Calculated properties

r2SCAN run on Ba4HfN4 (space group P-1) finished: me* at 29° from the (100) plane normal = 0.51 m_0, me* at 16° from b = 0.71 m_0, electron effective mass at 11° from [1−11] = 4.0 m_0